First-principles data

LDA predicts that trirutile VTa2O6 (remark: not the ground state) has a highest spin magnetic moment among all atomic sites of 2.306 μ_B.
PBEsol+SOC predicts that NpNi2Ge2 (space group P4/mmm) has a highest spin magnetic moment among all atomic sites of 3.133 μ_B and a largest magnitude of the atomic orbital moment μL of 3.249 μ_B.